Computed values

When Mo_Ti in cubic AuH3Ti3 [Pm-3n, no. 223] (1 out of 12) is calculated with HSE06 hybrid DFT, the density of electronic states g(E) within roughly 0.4 eV on either side of the Fermi level is 0.297 states/eV per atom.
When the (10-10) facet of rhombohedral Ga4IrRh2Sr [R-3m, no. 166] (film 6.1 angstroms in thickness) is calculated with vdW-DF3-opt1, the density of electronic states g(E) within roughly 0.2 eV on either side of the Fermi level is 0.608 states/eV per atom.